First-principles data

Within r²SCAN, ErIrP (space group I41md) is found to have a compression modulus of 163 GPa.
triclinic MgCl6 (space group P-1) was studied in r²SCAN+rVV10, where its compression modulus equals 18 GPa.
tetragonal CuGa3As2Se2 (space group P-4m2) was studied in r²SCAN, where its compression modulus equals 71 GPa.
Ti2AlSi3 (space group Amm2) was studied in r²SCAN+rVV10, where its compression modulus equals 135 GPa.
Within r²SCAN, Mn5As4 (space group Cmc21) is found to have a compression modulus of 70 GPa.
tetragonal SrMg3SiN4 (space group I4_1/a) was studied in r²SCAN, where its compression modulus equals 129 GPa.
hexagonal Sr3Co(CN)3 (space group P6_3/m) was studied in r²SCAN+rVV10, where its compression modulus equals 68 GPa.
Within r²SCAN+U, triclinic Cu2MgV2O8 (space group P-1) is found to have a compression modulus of 63 GPa.
orthorhombic Cs2Co3S4 (space group Ibam) was studied in r²SCAN, where its compression modulus equals 34 GPa.
orthorhombic Cs2ZnTe2 (space group Ibam) was studied in r²SCAN, where its compression modulus equals 16 GPa.
orthorhombic Nb3C2 (space group Immm) was studied in r²SCAN, where its compression modulus equals 234 GPa.
Within r²SCAN, AgZn2GaSe4 (space group I-42m) is found to have a compression modulus of 62 GPa.